Crystal & Symmetry & Method & Volume [Å³ per atom] \\
\hline
Sn2Zn2Se3Te & Pmmm & PBE & 25.2 \\